Compound & Space group & Case & Theory & Remark & Result \\
\hline
Al3Ti & I4/mmm & stoichiometric crystal, D022 structure & RPBE + transition-state theory with r2SCAN vibrations & the same calculation in r2SCAN missed its lab check on diffusion in compounds; a lower path may exist & Arrhenius activation energy at 300 °C of the net-transport (not tracer) diffusivity of Ti (along c) 4.77 eV; log10 of the net-transport (not tracer) diffusivity of Ti in cm²/s at 100 °C (along c) -62.9; log10 of the net-transport (not tracer) diffusivity of Ti in cm²/s at 300 °C (along c) -40.5; log10 of the net-transport (not tracer) diffusivity of Ti in cm²/s at 400 °C (along c) -34.3 \\
amorphous SiO$_{2}$ bearing 4.1 OH groups per square nanometer & - & C atom (in a molecule with no bond to the surface; bonded to O and Ru; C-O 1.14 Å, C-Ru 1.93 Å; one of 2 alike) of intact adsorbed tricarbonyl(1,3-cyclohexadiene)ruthenium, coverage 0.69 per nm² & HSE06 ΔSCF on r2SCAN+rVV10 geometries & not checked against measurements; one small patch, and a learned potential made the glass; the surface is metastable, as it has a lower form & core-level C 1s binding-energy shift (relative to C bonded to O and Ru in gaseous Ru(chd)(CO)3) -0.29 eV \\
Re at an Ta site in a-Ru$_{50}$Ta$_{50}$ & - & mean over sites & PBEsol on r2SCAN geometries & the same calculation in r2SCAN missed its lab check; a learned potential made the glass; only 1 site gave a value; sites were chosen for an easy hop of the host's atom & activation energy of the vacancy hop relative to Ta's own (barrier difference less binding) 0.26 eV \\
Si(100)-(2×1), with one OH and one H on each dimer, and every OH on the same side of the row & - & reaction O-H* + SiMe3(NMe2) → O-SiMe3* + HNMe2 (SiMe3(NMe2) = (dimethylamino)trimethylsilane), 1.18 nm² cell, gas at 10 Pa & transition-state theory on r2SCAN+rVV10 & this method missed its lab check on sticking probabilities & Arrhenius activation energy of the reaction from the adsorbed state (250 °C) 0.62 eV; log10 of the prefactor of the reaction from the adsorbed state in s⁻¹ (250 °C) 11.4; log10 of the rate constant of the reaction from the adsorbed state in s⁻¹ (250 °C) 5.5; log10 of the reverse rate constant in s⁻¹ (250 °C) -0.3; log10 of the reaction probability per collision (250 °C) -5.5 \\
TiCl$_{4}$ on θ-TaN(0001) with a full NH layer in place of the next N layer & - & coverage 1.12 per nm², intact & r2SCAN+rVV10 & an idealized termination & net Bader charge on the adsorbate -0.48 e; work function change on adsorption 2.02 eV; magnitude of the adsorbate's Hirshfeld spin moment 0.53 μB \\
amorphous 1:1:2 indium-gallium-zinc oxide & - & In atom (bonded to 5 O; 2.46 Å from the defect) at interstitial H (charge -1; as a hydroxyl; nearest metals Zn at 2.3 Å, In at 2.5 Å, In at 2.8 Å, Zn at 2.8 Å and Ga at 3.1 Å) & r2SCAN & not checked against measurements; a learned potential made the glass; it may ionize in a larger cell; metals trap two of the electrons, and in HSE06 such forms are almost never as stable as charge +1; includes a lasting rearrangement of the glass; without the cell's charged background, about 0.2 eV higher per unit of positive charge; with the core hole its sign may differ & initial-state In 1s binding-energy shift (relative to its element's mean in the defect-free film) 0.32 eV; initial-state In 1s binding-energy shift (relative to the same atom without the defect) 0.24 eV \\
amorphous 2:1:1 indium-gallium-zinc oxide & - & O atom (bonded to 1 In, 1 Ga and 1 Zn at 1.84 to 2.14 Å), defect-free, quenched sample 3 & HSE06 on r2SCAN geometries & such values missed their lab check; a learned potential made the glass & quadrupole coupling C_Q of ¹⁷O -3.61 MHz \\
B4-type AlN with 25% of its cation sites occupied by Y, columnar dopant ordering along the c axis & - & stress-free, Al36Y12N48 cell, uniform polarization reversal through the layered hexagonal structure & LDA & the same calculation in r2SCAN+rVV10 missed its lab check; real films switch at far lower fields & intrinsic coercive field from the path's steepest slope (forward) 28.3 MV/cm; intrinsic coercive field from the path's steepest slope (backward) 28.3 MV/cm \\
slab model of the antipolar orthorhombic Pbca ZrO$_{2}$ (100) surface (free-standing, 6 cation layers) & - & indexed on a 10.1 × 5.3 × 5.1 Å cell, 1×2 cell, bare & HSE06 on r2SCAN+rVV10 geometries & not checked against measurements; the k-mesh can miss a band edge & ionisation energy (mean of both faces) 8.11 eV; electron affinity (mean of both faces) 2.94 eV; calculated band gap (counting any surface states) 5.17 eV \\
amorphous 4:2:3 indium-gallium-zinc oxide & - & O atom (bonded to 1 In and 2 Ga; 2.95 Å from the defect) at an O vacancy holding one H (charge +1; as H on metal; the missing O was bonded to 1 In, 1 Ga and 1 Zn; nearest metals Ga at 2.0 Å, Zn at 2.0 Å, In at 2.2 Å, In at 3.2 Å and In at 3.3 Å) & r2SCAN & not checked against measurements; a learned potential made the glass; includes a lasting rearrangement of the glass; without the cell's charged background, about 0.2 eV higher per unit of positive charge; with the core hole its sign may differ & initial-state O 1s binding-energy shift (relative to its element's mean in the defect-free film) 0.33 eV; initial-state O 1s binding-energy shift (relative to the same atom without the defect) 0.23 eV \\
reaction Ir(acac)3* + H* → Ir(acac)2* + Hacac* on Ir(211) & - & Hacac: acetylacetone (enol), acac: acetylacetonate & harmonic transition-state theory on optB88-vdW//rev-vdW-DF2 & the same calculation in rev-vdW-DF2 missed its lab check on barriers; the path may rise further; only an estimate, as no saddle converged & log10 of the forward rate constant in s⁻¹ (200 °C, per site at unit coverages) -7.8; log10 of the forward rate constant in s⁻¹ (300 °C, per site at unit coverages) -3.9; log10 of the forward rate constant in s⁻¹ (400 °C, per site at unit coverages) -1.2; log10 of the backward rate constant in s⁻¹ (300 °C, per site at unit coverages) -25.2 \\
amorphous 2:2:1 indium-gallium-zinc oxide & - & mean spectrum of 32 random O atoms, defect-free, 1 eV broadening, energy scale calibrated to ZnO's measured peak & r2SCAN with half a core hole & not checked against measurements; a learned potential made the glass & peak cross-section of the O K-edge absorption (the only peak) 0.92 Mb \\